Computed values

HSE06@PBE run on GeSi5N8 (R-3m, no. 166), at 3 gigapascals finished: calculated Eg = 3.8 eV